{"formula": "[1-10]-axis Σ3 (77-8)/(-1-14) asymmetric tilt CSL boundary in W (bcc)", "xc": "r2SCAN", "remark": "not checked against measurements", "work of separation to the crystal's plain, relaxed faces [J/m²]": 6.64, "work of cleaving the perfect crystal on the boundary's planes [J/m²]": 7.93}